DFT results

Ga5 Rh6 Sc1 (Cmmm); PBEsol; volume 14 Å³ per atom
orthorhombic LaInO$_{3}$ (Pnma), substitutional lutetium on the lanthanum site, substitution level 1/8; r2SCAN+rVV10; substitution energy 0.3 eV